Computed values

With LDA, we obtain for (Na, Nb) co-substituted perovskite CaTiO3 (2 Na on Ca sites and 2 Nb on Ti sites per 8 formula units) (one quasirandom arrangement, vanishing stress tensor, sp. gr. P1, pseudocubic directions labeled so that a ≤ b ≤ c) (remark: not checked against measurements; the perovskite cell's tilts and polarity may come from its cation order) a mean bond angle at the anions that join octahedra of 153.0 degrees and a largest deviation of a cell angle from 90° of 1.2 degrees.